DFT results

Q: What does DFT (PBEsol) give for Sn2Si3C2Ge3 (R3m) (-2.4% biaxial strain in the (0001) plane)?
A: The calculated energy band gap is 0.0 eV.

Q: What does LDA+U give for NaAuRe2O8 (I-4) (on the lattice of CuAuRe2O8)?
A: The calculated energy band gap is 1.2 eV.

Experimentally, unstrained SiC (4H) has a band gap of 3.2 eV (approximate value).
Task: estimate the hybrid DFT (HSE06) result for 27R-SiC (R3m, No. 160) (uniaxial strain ε = +3% along [0001]).
Answer: calculated energy band gap 2.8 eV

Q: What does DFT (PBE) give for Na4LiF5 (I4/mmm) (+2% biaxial strain in the (001) plane)?
A: The calculated energy band gap is 5.9 eV.

Q: What does PW91 give for MnSb₂FeO₆ (R3, No. 146)?
A: The calculated energy band gap is 0.0 eV.

Measurements on Si0.5Ge0.5 (alloy, amorphous) find an optical gap of 1.45 eV (film, hydrogenated a-Si,Ge:H, about 50 at.% Ge, glow discharge, Tauc plot).
Task: estimate the GW (G₀W₀@PBE) result for wurtzite SiGe.
Answer: calculated energy band gap 0.9 eV

Task: estimate the DFT (PBEsol) result for Ru₄GeSi₃ (P2₁, No. 4) (pressure: 10 GPa).
Answer: calculated energy band gap 0.2 eV

Task: estimate the rVV10 result for elpasolite Cs₂NaYCl₆.
Answer: calculated energy band gap 5.0 eV

Task: estimate the PBE+D3 result for Si₂As₂O (I4/mmm, No. 139).
Answer: calculated energy band gap 0.0 eV

Task: estimate the HSE06@PBE result for GaAl₂Sb₃ (Imm2, No. 44) (+2% [010] uniaxial strain, lateral dimensions fixed).
Answer: calculated energy band gap 1.1 eV

Task: estimate the HSE06@PBE result for Mg₂Hg₂STe₃ (Pmm2, No. 25).
Answer: calculated energy band gap 1.1 eV

When unstrained AlN (P63mc) is measured, the band gap is 6.0 eV (direct).
Task: estimate the B3LYP result for AlN (Fm-3m) (+2% uniaxial strain along [111], other dimensions held).
Answer: calculated energy band gap 6.0 eV